Simulation summary

Formula, System, Functional, Remark, min Em (single hop) [eV]
an extra Sb atom in amorphous TiB2, "relaxed from the largest voids, mean over sites", r2SCAN, this method missed its lab check; a learned potential made the glass; the glass settled further at some sites; other atoms move most in some hops; single hops understate the barrier to diffusion, 3.41